Crystal & Space group & Case & Theory & Ionization potential [eV] \\
\hline
(100)-oriented titanite-type CaAlSiO4F surface & - & outermost layer O, subsurface O and CaAlSiF, from the bulk band edges & r2SCAN meta-GGA & 7.37 \\
(10-11)-oriented Ba3Sc2WO9 surface & P-3m1 & outermost layer BaO, subsurface ScO2, from the bulk band edges & HSE06 hybrid DFT & 6.13 \\
(10-1)-oriented CaS3O10 surface & P21/c & outermost layer half a plane of O, subsurface half a plane of O, O, S3O2, CaO4, 2 O, CaO4, S3O2, O and 2 O, from the bulk band edges & r2SCAN meta-GGA & 8.70 \\
(01-12)-oriented Nb2O3 surface & R-3 & outermost layer NbO (out of NbO2), subsurface O (out of NbO2) and NbO, from the bulk band edges & r2SCAN meta-GGA & 3.36 \\
(011)-oriented LaYO3 surface & Ibca & outermost layer LaO, subsurface O, from the bulk band edges & r2SCAN meta-GGA & 4.60 \\
(011)-oriented CaSi2O5 surface & P-1 & outermost layer Si, subsurface O, from the bulk band edges & HSE06 hybrid DFT & 7.75 \\
(10-12)-oriented ordered Cd0.5Zn0.5Te surface & P3m1 & outermost layer half a plane of Te, subsurface Cd, from the bulk band edges & r2SCAN+rVV10 & 5.61 \\
(100)-oriented Ba2Cu2O5 surface & Pna21 & outermost layer O (out of BaO), subsurface Cu, Ba (out of BaO) and O, from the bulk band edges & HSE06 hybrid DFT & 5.76 \\
(010)-oriented KNp(SO4)2 surface & P-1 & outermost layer O, subsurface O and K, from the bulk band edges & HSE06 hybrid DFT & 5.84 \\
(10-10)-oriented Ge3(PO4)F3 surface & R3 & outermost layer half a plane of F, subsurface Ge (out of GeF), GeO (out of Ge2O) and O, from the bulk band edges & HSE06 hybrid DFT & 7.78 \\
(010)-oriented Ag2MgF8 surface & P21/c & outermost layer F, subsurface half a plane of F, AgF, half a plane of F and Mg, from the bulk band edges & HSE06 hybrid DFT & 10.68 \\
(110)-oriented α-CaAlF5 surface & C2/c & outermost layer F, subsurface F and F, from the bulk band edges & HSE06 hybrid DFT & 13.94 \\